Calculated properties

delafossite CuInO2 (R-3m) by r2SCAN => minimum Cu–O interatomic distance 1.83 Å, minimum In–O interatomic distance 2.18 Å